DFT results

## Cu3V in Fm-3m, #225
r2SCAN meta-GGA results
average DOS within approximately ±0.2 eV of the Fermi level: 0.537 states/eV per atom
average Fermi velocity: 2.994 10⁵ m/s
Hill-averaged shear modulus G_H: 59.07 GPa
isotropic Young's modulus in the Voigt–Reuss–Hill (VRH) scheme: 159.8 GPa
ν_H: 0.352